## amorphous Sn46Ga34In20 oxide
r²SCAN results
remark: a learned potential made the glass
total dielectric constant (electronic + ionic): 14.8